Calculated properties

formula  system  functional  remark  log10 of the net rate per site in s⁻¹ at 150 °C, for this reaction in the absence of competing ones  log10 of the net rate per site in s⁻¹ at 250 °C, for this reaction in the absence of competing ones  log10 of the net rate per site in s⁻¹ at 350 °C, for this reaction in the absence of competing ones
a-SiO2 (4.1 OH/nm²)  reaction O-[C5H13O2Si]* + RuCp2 → O-Ru(C5H5)* + [C5H13O2Si]C5H5 (RuCp2 = bis(cyclopentadienyl)ruthenium) at a full inhibitor layer of trimethoxy(propyl)silane (bound by Si(nPr)(OMe)3 + H* → SiC5H13O2* + CH4O; 2.8 per nm²), less one molecule per cell,, 1.45 nm² periodic slab, gas held at 10 Pa  transition-state theory on HSE06-D3(BJ)//r2SCAN+rVV10  not checked against measurements; a higher saddle may lie on the way; from a constrained structure, not a true saddle; one patch of a glass that a learned potential made; the separated products may be too high; the slab has a lower form; with estimated vibrations  -40.8  -33.2  -28.0